{"formula": "trirutile Ta2VO6", "xc": "r2SCAN", "formation energy from the elements [eV per atom]": -3.0}
{"formula": "Mg3WN4", "sg": "Pmn21, #31", "xc": "an optimally tuned hybrid (PBE-based, with a spin-orbit correction)", "computed Eg^dir − Eg (optimally tuned hybrid) [eV]": 0.07}
{"formula": "Sc2NiSi", "sg": "Amm2", "xc": "r2SCAN", "formation energy from the elements [eV per atom]": -0.7}
{"formula": "Li2Mn3TiO8", "sg": "C2/m, #12", "xc": "derived from the RPA on the spins' coupling (on r2SCAN+U's orbitals)", "ΔE_RPA = E(FM) − E(lowest antiparallel order) [meV per magnetic atom]": 26}
{"formula": "RhPS", "sg": "P213, #198", "case": "(201) slab", "xc": "r2SCAN+rVV10", "remark": "may be polar", "surface formation energy [J m-2]": 2.0}
{"formula": "AlSiTe", "sg": "R-3m", "xc": "r2SCAN", "modulus of rigidity [GPa]": 17, "E-modulus [GPa]": 41}
{"formula": "ZrTi2Al5", "sg": "I4/mmm, #139", "xc": "the RPA on formation and cohesion (on r2SCAN's orbitals)", "RPA cohesive energy [eV per atom]": 4.39}
{"formula": "MgFeCrO4", "sg": "Imma", "xc": "HSE06", "formation energy from the elements [eV per atom]": -2.3}
{"formula": "Ba3Co10O17", "sg": "R-3m, #166", "xc": "r2SCAN", "mass density [g/cc]": 6.37, "ΔE vs. competing phases [meV per atom]": 28, "cohesion energy [eV per atom]": 5.04, "density of states at the Fermi energy [per eV per atom]": 0.50}
{"formula": "CuSbTe", "sg": "Pbcn", "xc": "r2SCAN", "magnetic moment per atom [μB per atom]": 0.0}
{"formula": "YFe2Al", "sg": "R-3m, #166", "case": "(0001) slab", "xc": "r2SCAN", "surface formation energy [J m-2]": 1.7}
{"formula": "AgTe2", "sg": "Pa-3, #205", "xc": "r2SCAN+rVV10", "magnetic moment per atom [μB per atom]": 0.0}